{"compound": "cobalt aluminum germanide Co6Al5Ge", "space_group": "Cmmm, #65", "system": "(010) facet, 6.0 Å film", "method": "BEEF-vdW", "electron work function [eV]": 5.03}
{"compound": "ScTi2N2", "space_group": "Immm", "system": "(010) surface, 4.1 Å film", "method": "HSE", "electron work function [eV]": 2.76}
{"compound": "Sn4P5N3", "space_group": "R3, #146", "method": "MACE-MPA-0 (machine-learned potential)", "remark": "doubtful: it relaxed to a cell whose proportions differ from the given one's by over 8%", "G_VRH [GPa]": 12.18, "VRH-averaged elastic modulus E [GPa]": 32.56, "highest Γ-point phonon frequency of the simulation cell [cm-1]": 495.8, "mixing energy relative to SnN2 and SnP2 in the Pa-3 structure [meV/atom]": 18.67, "isotropic Poisson ratio (VRH)": 0.336, "longitudinal sound speed in the polycrystalline material [km s⁻¹]": 3.151}
{"compound": "titanium nitride Ti6N", "space_group": "P-31m, #162", "system": "C dopant on a N site (C_N), 1 in 4", "method": "N12", "remark": "doubtful: it includes the strain energy of another functional's geometry", "substitution energy E_sub [eV]": 2.10}
{"compound": "Y-Ag-Sn compound Y2Ag2Sn", "space_group": "P4/mbm, #127", "system": "(100) facet, 7.6 Å film", "method": "HSE", "remark": "doubtful: it includes the strain energy of another functional's geometry", "surface formation energy [J m-2]": 1.01}
{"compound": "tungsten molybdenum carbide W3MoC4", "space_group": "Imm2, #44", "method": "GGA-PBEsol", "lowest zone-centre optic mode frequency (negative when imaginary) [cm-1]": 179.9}
{"compound": "LiCd2GaSe2S2", "space_group": "Fmm2, #42", "method": "r²SCAN", "E_f [eV atom⁻¹]": -0.95}
{"compound": "CaY4Rh5", "space_group": "P4/mmm", "system": "(110) surface, 4.8 Å film", "method": "HSE12s", "calculated band gap [eV]": 0.00}